According to rev-vdW-DF2//r2SCAN+rVV10, the etch step (*Si)2(*SiH)SiF + H2O2(g) → (*Si)2SiF(OH) + *SiH(OH) (H2O2 breaking the Si-Si dimer bond) on H-terminated Si(100)-(2×1), one H per dimer atom (1.18 nm² cell) (remark: not checked against measurements; other bonds change too) has a reaction energy ΔEr from the isolated reactants to the product of -4.97 eV.

According to DFT-r2SCAN, a nearest-neighbor Cu_i–B_Si pair in α-quartz SiO2 (space group P3221) (charge +1, C1 symmetry, local vibrational mode: the 2nd highest of 3, mostly of atoms other than the defect's B, in a phonon gap) (remark: its lab check passed, but had no case like this) has a harmonic vibrational frequency of 958 cm-1 and a harmonic wavenumber ν̃ after ¹¹B → ¹⁰B isotope substitution of the defect boron atom of 962 cm-1.

At the rev-vdW-DF2 level, 2L H-MoTe2 (parallel, AbA BcB → AbA CaC sliding) (under a vertical pressure of 2 GPa, sites lettered from the bottom, anions in capitals) (remark: not checked against measurements; sensitive to the choice of valence shells) shows a shear domain-wall energy per unit length in the FK model of 1.240 eV/nm, a tensile domain-wall energy per unit length in the FK model of 1.988 eV/nm and a width of a tensile stacking boundary according to the Frenkel-Kontorova model of 3.83 nm.

At the r2SCAN-D4//ωB97X-D3(BJ) level, the gas-phase dissociative electron attachment e⁻ + Mo(tBu)Cl5 → Mo(tBu)Cl4⁻ + Cl (remark: not checked against measurements; the neutral has a lower form) shows a thermodynamic threshold (T = 0 K) of -1.71 eV.

According to harmonic transition-state theory on r2SCAN+rVV10//rev-vdW-DF2, the splitting of surface-bound CH3OH into surface-bound CH2OH and H on the molybdenum (110) surface already carrying 2.3 cyclopentadienyl ligands per square nanometer (1.75 nm² cell) (remark: the same calculation in rev-vdW-DF2 missed its lab check on clean surfaces' barriers) has a base-10 logarithm of the forward reaction rate constant in s⁻¹ at 200 °C of 6.0, a base-10 logarithm of the forward reaction rate constant in s⁻¹ at 300 °C of 7.2, a base-10 logarithm of the forward reaction rate constant in s⁻¹ at 400 °C of 8.0 and a log10(k_rev/s⁻¹) at 300 °C, per site at unit coverages of 0.7.

According to r2SCAN ΔSCF on HSE06 geometries, a Ge atom (bonded to 1 N at 1.85 Å and 3 Ge at 2.41 to 2.48 Å; 1.2 Å into the Ge from the interface) in a stack of nitrided GeO2 on (001) germanium (remark: atoms' shifts narrowly missed their lab check; one small model of the interface) has a core-level shift (CLS) of Ge 2p from its mean binding energy at interior sites of the germanium layer of 0.08 eV.

According to non-spin-polarized r2SCAN+rVV10//rev-vdW-DF2, the reaction NH2NH* → NH2* + NH* on Ru(10-11) (remark: the same calculation in rev-vdW-DF2 missed its lab check; these minima needn't be the lowest) has a forward Eb with the local minimum just ahead of the TS on the path as initial state of 0.606 eV and a barrier of the reverse reaction from the nearest minimum on the product side of the transition state of 2.250 eV.

At the DFT-r2SCAN level, a Zn atom (bonded to 4 O; 3.71 Å from the defect) at interstitial H (charge -1; as a hydroxyl; nearest metals Zn at 2.3 Å, Zn at 2.4 Å, Ga at 2.6 Å, Ga at 2.6 Å and Ga at 2.9 Å) in amorphous Ga-Zn-O with Ga:Zn = 1:2 (remark: not checked against measurements; a learned potential made the glass; metals trap two of the electrons, and in HSE06 such forms are almost never as stable as charge +1; without the cell's charged background, about 0.2 eV higher per unit of positive charge; with the core hole its sign may differ) shows an initial-state Zn 1s core-level shift (CLS) from the mean Zn binding energy in the defect-free film of -0.06 eV and an initial-state Zn 1s core-level binding energy shift relative to the same atom in the defect-free structure of -0.29 eV.

According to r2SCAN-D4//ωB97X-D3(BJ), the gas-phase electron-impact dissociative ionization CF2BrCF2Br + e⁻ → F⁺ + CF2BrCFBr + 2e⁻ (parent molecule: 1,2-dibromotetrafluoroethane) has a thermodynamic threshold (T = 0 K) of 22.25 eV.

According to rev-vdW-DF2, the surface reaction HCl(ads) → Cl(ads) + H(ads) on Al/Sc-terminated Al3Sc(111) (remark: this method missed its lab check; the path may rise further; probably too high; only an estimate, as no saddle converged) has an intrinsic activation energy of the surface step, from the adsorbed reactant of 0.00 eV and an apparent activation energy relative to the gas-phase reactant of -0.36 eV.

At the PBEsol on HSE06 geometries level, the point defect As_Si in beta-Si3N4 (charge -2, spin 1/2, about C1 symmetry, nucleus: Si with 4 N at 1.71 to 1.77 Å, 3.11 Å from the atom with the most spin) (remark: this charge is never the stable one) shows a spin density integrated over the atom's Voronoi cell of 0.005 electrons.

According to r2SCAN + spin-orbit coupling, D024 Pd3Hf (r2SCAN structure) has a G/A (ballistic) across (0001) of 0.245 ×10¹⁵ S/m², a G/A (ballistic) across (10-10) of 0.175 ×10¹⁵ S/m², a G/A (ballistic) across (11-20) of 0.172 ×10¹⁵ S/m² and a G/A (ballistic) across (10-11) of 0.185 ×10¹⁵ S/m².

According to DFT (LDA), strontium-doped Hf0.75Zr0.25O2 in the polar Pca2_1 phase, Sr on 3.12% of cation sites with compensating V_O on 1.56% of O sites (stress-free, one quasi-random Hf23Zr8SrO63 cell, single domain, axis 1 the long one and 3 along the polarization as counted from fluorite) (remark: not checked against measurements) has a C11 of 402 GPa, a C22 of 385 GPa, a C33 of 376 GPa, a C23 of 129 GPa, a C13 of 131 GPa and a C12 of 163 GPa.

At the RPBE//rev-vdW-DF2 level, the reaction CN* → C* + N* on Ni/Si-terminated NiSi(010) (axes b < a < c) (remark: not checked against measurements) shows an energy change of the surface reaction, each species adsorbed on its own of -0.29 eV.

At the transition-state theory on rev-vdW-DF2//r2SCAN+rVV10 level, the reaction N-H* + HfCl4 → N-HfCl3* + HCl on TiN(111), with a full layer of NH in the places of the next N (0.93 nm² cell, gas at 10 Pa) (remark: this method missed its lab check on sticking probabilities) shows an Arrhenius activation energy for reaction from the adsorbed state (250 °C) of 0.24 eV, a log10(k/s⁻¹) from the adsorbed state at 250 °C of 10.6, a base-10 logarithm of the reverse rate coefficient in s⁻¹ at 250 °C of 7.0 and a log10 of the fraction of impinging molecules that react at 250 °C of 0.0.

At the scalar-relativistic LDA level, an isolated pair of neutral Na and Cs atoms (lowest electronic state found, relative to the separate atoms) (remark: not checked against measurements) shows an interaction energy at a separation of 3.25 Å of -0.628 eV.

At the r2SCAN on HSE06 geometries level, a nearest-neighbor O_i–O_i pair in β-Ga2O3 (charge -1, spin 1/2, about Ci symmetry, nucleus: O with 1 O at 1.30 Å and 1 Ga at 1.97 Å, part of the defect and with the most spin, mean of 2 alike) (remark: this charge is never the stable one) shows a spin density integrated over the atom's Voronoi cell of 0.428 electrons.

At the PBE0-D3(BJ) level, the gas-phase reaction TeMe(NHMe) → TeMe + NHMe (remark: not checked against measurements; spin-orbit coupling is treated only roughly) shows a BDE at 298 K of 185.7 kJ/mol and a reaction entropy change at 298 K, 1 bar of 158 J/(mol K).

According to DFT-r2SCAN, an In atom (bonded to 6 O at 2.08 to 2.43 Å) in amorphous In-Zn-O with In:Zn = 1:3 (defect-free, quenched sample 3) (remark: such values missed their lab check, which had only other elements; a learned potential made the glass) has a ¹¹⁵In NQCC (C_Q) of 283 MHz and a η (EFG) of 0.21.

At the B2GP-PLYP-D3(BJ)//ωB97X-D3(BJ) level, the dissociation of an isolated CF4 molecule into CF3 and F⁻ upon capture of a free electron (remark: not checked against measurements) shows a thermodynamic threshold (T = 0 K) of 2.07 eV.

At the DFT-r2SCAN level, Ru2B3 (space group P63/mmc) (r2SCAN structure) shows an average Fermi velocity of 7.25 ×10⁵ m/s.

According to PBE0-D3(BJ)//ωB97X-D3(BJ), gaseous WSCl2 (name: dichlorosulfidotungsten) (remark: not checked against measurements; a ground state's spin is unsure) has a VIE of 8.56 eV, an adiabatic ionisation energy of 8.29 eV, a vertical EA of 1.86 eV, an adiabatic electron affinity (AEA) of 1.91 eV and a vertical photodetachment energy of the anion of 1.99 eV.

At the LDA on r2SCAN geometries level, the APB on (110) in AlSb (space group F-43m) (after sliding sideways from the ideal structure, with 2×10²⁰ free electrons per cm³) (remark: not checked against measurements) shows a planar fault energy of 407 mJ/m².

At the r2SCAN+rVV10 level, the reaction Si-N + H2O → Si-OH + H-N of one molecule with one Si-N bond in amorphous SiBCN containing 8 atomic percent hydrogen (modeled as Si28B24N54C8H10) (at one 1.84 Å bond picked for a low transition state, with the attacked Si bonded to 4 N, and the leaving N to 3 Si at angles of 108° and 129° to the bond, with the molecule beside it, before it reacts) (remark: the glass is a bond-switching model) shows a distance of the departing nitrogen atom from the attacked silicon atom of 1.87 Å, an internuclear distance r between the attacked silicon and the oxygen of the attacking molecule of 2.20 Å, a distance of the transferred hydrogen atom from the molecule's oxygen atom of 0.97 Å and a distance between the leaving N and the transferred H of 2.96 Å.

At the ωB97M(2)//PBE0-D3(BJ) level, the gas-phase reaction In(NMe2)3 + H2O → In(NMe2)2(OH) + HNMe2 (remark: not checked against measurements; the saddle lies below the separated products; the reactants first form a complex; the barrier from the reactants' complex may be much higher) shows a HTS − ΣH(separated reactants) at 298 K, one step of -44.1 kJ/mol.

According to RPBE//r2SCAN+rVV10, the reaction SiCl2(g) + Cl* → SiCl3* (insertion in a surface bond) at a surface Ge atom next to Si on Si(001)-(2×1):Cl (2.36 nm² cell) (remark: not checked against measurements) has an activation energy with respect to the adsorbed reactant of 0.66 eV, a TS energy vs. separated reactants of 0.80 eV, a reverse activation barrier Ea(rev) of 1.45 eV and an overall barrier height, largest energy difference between any state and a later, higher one of 0.80 eV.

At the HSE06 on r2SCAN geometries level, an O atom (bonded to 3 In and 1 Ga; 2.70 Å from the defect) at interstitial H (charge -1; as a hydroxyl; nearest metals Ga at 2.4 Å, Zn at 2.6 Å, In at 2.7 Å, Ga at 2.8 Å and In at 2.9 Å) in amorphous phase of In-Ga-Zn-O with 3:2:1 cation stoichiometry (remark: such values missed their lab check; a learned potential made the glass; it may ionize in a larger cell; metals trap two of the electrons, and in HSE06 such forms are almost never as stable as charge +1) shows a ¹⁷O quadrupolar coupling constant C_Q of -1.48 MHz.

According to DFT-r2SCAN, the polar Pca2₁ phase of HfO2 with 3.12 cat.% Sc and 3.12 cat.% Nb (stress-free, one quasi-random Hf30ScNbO64 cell, single domain, axis 1 the long one and 3 along the polarization as counted from fluorite) (remark: not checked against measurements) has a 33 component of the piezoelectric stress tensor e of -1.28 C/m2, a 31 component of the piezoelectric stress tensor e of -1.97 C/m2, a 32 component of the piezoelectric stress tensor e of -1.51 C/m2, a 15 component of the piezoelectric stress tensor e of -0.32 C/m2 and a 24 component of the piezoelectric stress tensor e of 0.64 C/m2.

At the LC-ωPBE-D3(BJ)/SMD//B3LYP-D4 with no outer waters level, the aqueous conversion of [MoO2(HPO4)(OH)(H2O)2]⁻ (distorted octahedral, singlet, ligand bound by 1 phosphoryl O, protonated at phosphoryl O) to [MoO2(HPO4)(OH)]⁻ (trigonal bipyramidal, singlet, ligand bound by 2 phosphoryl O, protonated at phosphoryl O) (balanced by liquid water; ligand, in any protonation state: phosphate) (remark: not checked against measurements) shows a standard Gibbs energy change at 25 °C of -18.5 kJ/mol.

According to B2GP-PLYP-D3(BJ)//ωB97X-D3(BJ), the gas-phase ion-pair formation e⁻ + iPr-fmd → (CH3)2CHNCH⁻ + NiPr⁺ (rearranged) + e⁻ (parent molecule: the neutral radical of the N,N'-diisopropylformamidinato ligand) (remark: not checked against measurements) has a thermodynamic threshold (T = 0 K) of 9.36 eV.

At the DFT-HSE06 level, O-vacancy defect near the interface between SiO2 and Si(110) (0.6 Å into the amorphous SiO2 from interface 2, at a site bonded to 2 Si, Fermi level at the VBM of Si, against O2 molecules) (remark: one site in one model; not checked against measurements) shows a formation energy of the +1 charge state of 6.97 eV and a formation energy of the 0 charge state of 4.43 eV.

According to ωB97M-V//ωB97X-D3(BJ), the gas-phase dissociation RhOI2⁻ → RhI2 + O⁻ (remark: not checked against measurements; unsure, as CCSD(T) disagrees; a ground state's spin is unsure) has an energy change on dissociation at 0 K of 5.54 eV.